{"formula": "amorphous InGaZnO4 cooled from the melt at 3 K/ps", "case": "Ga atom (bonded to 4 O; 3.51 Å from the defect) at an O vacancy (charge +2; the missing O was bonded to 2 In and 1 Zn; nearest metals In at 2.2 Å, Zn at 2.5 Å, Ga at 2.9 Å, In at 3.4 Å and Zn at 3.5 Å)", "xc": "r2SCAN meta-GGA", "remark": "such values missed their lab check; a learned potential made the glass", "⁷¹Ga NMR quadrupolar coupling parameter C_Q [MHz]": 23.7, "quadrupolar asymmetry": 0.63}